Formula  Space group  Case  experimental value  Theory  Theoretical density [g/cc]  Mean nearest-neighbor separation [Å]  Shortest Er–neighbor distance in the first coordination shell [Å]  Longest center-to-vertex distance in the Er coordination polyhedron [Å]  (001) out-of-plane strain [%]
ErS (erbium monosulfide)  F$\bar{4}$3m  biaxial ε$_∥$ = -0.75%, (001) plane  unstrained ErS (Fm-3m): density 8.38 g/cm³  DFT (PBE)  5.520  2.691  2.691  2.691  1.068